PBEsol + transition-state theory with r2SCAN vibrations predicts that Al vacancy in Pd2Al3 in P-3m1 (remark: the same calculation in r2SCAN missed its lab check on diffusion in compounds) has a log10 of the defect's own diffusion coefficient in cm²/s at 300 °C (along c) of -9.9.

r2SCAN on HSE06 geometries predicts that the complex formed by an Al monovacancy and the H interstitial (V(Al)–H(i)) in sapphire (Al2O3) (charge 0, spin 1, about C1 symmetry, nucleus: O with 3 Al at 1.80 to 1.88 Å, 2.8 Å from the atom with the most spin) (remark: the ground state is unsure) has a quadrupole coupling eQVzz/h of ¹⁷O of -1.39 MHz and a net spin on the atom (in its Voronoi cell) of 0.094 electrons.

ωB97M-V//ωB97X-D3(BJ) gives the gas-phase silylation RhCp(CO)2 + SiH4 → Rh(SiH3)(CO)2 + CpH (remark: not checked against measurements; a lower saddle may exist) a transition-state enthalpy at 298 K (relative to the separated reactants, singlet path, step 1 of 2) of 130.6 kJ/mol.

PBEsol gives polar orthorhombic (Pca21) Hf0.5Zr0.5O2 with Cr on 6.25% of the cation sites and compensating vacancies on 1.56% of the O sites (stress-free, one quasi-random Hf15Zr15Cr2O63 cell) (remark: not checked against measurements) a lattice constant a of 5.233 Å, a lattice constant b of 5.025 Å and a lattice constant c of 5.041 Å.

LAK with a full core hole on r2SCAN geometries predicts that an O atom (neighbours Ga at 1.84 Å (which has 4 O), Zn at 1.95 Å (4 O), In at 2.07 Å (5 O)) in amorphous InGaZnO4 (defect-free, quenched sample 2, 1 eV broadening, energy scale calibrated to ZnO's measured peak) (remark: such values missed their lab check; a learned potential made the glass) has an onset of the O K-edge absorption (where the cross-section reaches 0.25 Mb) of 531.89 eV, a centroid of the O K-edge absorption (over 528 to 548 eV) of 538.80 eV, a peak energy of the O K-edge absorption (1st of 4 peaks) of 534.6 eV, a peak energy of the O K-edge absorption (2nd of 4 peaks) of 537.9 eV, a peak energy of the O K-edge absorption (3rd of 4 peaks) of 543.9 eV and a peak energy of the O K-edge absorption (4th of 4 peaks) of 547.2 eV.

r2SCAN ΔSCF on HSE06 geometries predicts that an O atom (bonded to 2 Ga at 1.90 to 2.06 Å, 1 Hf at 2.17 Å and 1 In at 2.29 Å; 0.9 Å into the amorphous InGa3Zn2O8 from the interface) in a stack of amorphous HfO2 on amorphous InGa3Zn2O8 (remark: atoms' shifts narrowly missed their lab check; one small model of the interface) has a core-level O 1s binding-energy shift (relative to the mean line inside the amorphous InGa3Zn2O8) of 0.36 eV.

harmonic transition-state theory on rev-vdW-DF2 predicts that the CH3C(CH)CHC(CH2)CH2 + O → CH3C(C)CHC(CH2)CH2 + OH reaction with all species adsorbed on Ru(10-15) (remark: this method missed its lab check on barriers) has a log10 of the forward rate constant in s⁻¹ (200 °C, per site at unit coverages) of 3.1, a log10 of the forward rate constant in s⁻¹ (300 °C, per site at unit coverages) of 4.8, a log10 of the forward rate constant in s⁻¹ (400 °C, per site at unit coverages) of 6.0 and a log10 of the backward rate constant in s⁻¹ (300 °C, per site at unit coverages) of 1.8.

r2SCAN with half a core hole predicts that an O atom (neighbours In at 2.05 Å (which has 4 O), In at 2.05 Å (5 O), In at 2.07 Å (5 O)) in amorphous mixed oxide of indium, gallium and zinc in the atomic proportions 10:1:1 (defect-free, quenched sample 3, 1 eV broadening, energy scale calibrated to ZnO's measured peak) (remark: not checked against measurements; a learned potential made the glass) has a peak cross-section of the O K-edge absorption (1st of 3 peaks) of 0.80 Mb, a peak cross-section of the O K-edge absorption (2nd of 3 peaks) of 0.94 Mb and a peak cross-section of the O K-edge absorption (3rd of 3 peaks) of 0.95 Mb.